## monoclinic In$_4$TeSe$_2$S [Pm], substitutional Pb impurity at the In site (PbIn) (site 4 of 8), 1 in 16
r2SCAN+D3(BJ) results
substitution energy: 1.4 eV